Computed values

compound; symmetry; case; method; result
Ta3Mo; Pmma; (100) surface, 9.2 Å film; r2SCAN+SOC; E_surf 2.70 J m⁻²
Ba1 P1 Pd1; P63/mmc; (11-20)-oriented surface, d_slab = 8.3 Å; r2SCAN+SOC; density of electronic states g(E) within roughly 0.2 eV on either side of the Fermi level 0.728 states/eV per atom
double perovskite Ba2FeWO6; Fm-3m; Cu incorporated on the Fe sublattice, site fraction 1/4; r2SCAN meta-GGA; "length of lattice vector a 8.115 angstrom; mean distance between the dopant and its 6 nearest neighbours 2.168 angstrom; change in cell volume per atom 0.828 %"
Be1 S2 Zn1; Pmn21; (010)-oriented surface, d_slab = 14.5 Å; DFT (PBEsol); ionisation energy 5.98 eV
Rh4Ni; I4/m; -; PET-OMat-S (machine-learned potential); ΔH_f 0.02 eV/atom
La1 Ni1 Sb1; P63/mmc; Pb incorporated on the Sb sublattice, site fraction 1/8; r2SCAN meta-GGA; density of electronic states g(E) within roughly 0.4 eV on either side of the Fermi level 0.524 states/eV per atom
hafnium tungstate; P-3m1; 2D sheet, layer number N = 1; rVV10; ionisation energy 9.01 eV
Cd1 O4 Zn3; Pmm2; Ni incorporated on the Zn sublattice (site 2 of 2), site fraction 1/12; AM05; "net spin magnetization integrated over the cell 2.045 μB; largest local spin magnetic moment μ_spin 1.529 μB"